First-principles data

[r2SCAN+rVV10] otherwise H-covered Si(110), band of the Si-Si stretch of SiH3 bonded to Si (mixed with the motion of the slab's own bonds; one mode per cell) at the reacting site after the step SiH4(g) → SiH3* + H* (at two bonded surface atoms (bare Si and bare Si)), 1.3 nm² cell (remark: the product may have lower forms; less sure, as it couples to atoms that were held): harmonic wavenumber = 452 cm⁻¹
[PBEsol] α-cristobalite SiO2(101) with 4.9 single silanols per nm², band of the twist of CH2 bonded to two C (mixed with the rock of CH3 bonded to C; bend of CH bonded to two C and Ru; one mode per cell) at the reacting site after the step O-H* + Ru(EtCp)(dmpd) → O-Ru(EtCp)* + Hdmpd (dmpd = 2,4-dimethylpentadienyl), 1.6 nm² cell (remark: such values missed their lab check in r2SCAN+rVV10; the product may have lower forms): harmonic wavenumber = 1227 cm⁻¹